Simulation summary

rSCAN run on Hg2GePbP4 (space group I-4, tetragonal) finished: calculated band gap = 0.0 eV
r2SCAN meta-GGA run on CrZrTaC3(010) slab (space group Imm2, orthorhombic), 6.7-Å-thick slab finished: magnetic moment = 0.4 Bohr magnetons per atom
HSE06 hybrid DFT run on Au3Cu (space group R-3m), (11-20) surface, 4.3 Å film (remark: doubtful) finished: E_vac − EF = 5.0 eV
r2SCAN+rVV10 run on Y2MnCuC (space group P4/mmm, tetragonal), V_Cu^0, 30-atom supercell (remark: not the ground state) finished: density of states within about 0.4 eV of the Fermi energy = 0.564 states/eV per atom, spin polarization around the Fermi energy = -16.90 %, net spin magnetisation per cell = 16.22 μB, maximum atom-resolved spin moment = 3.073 μB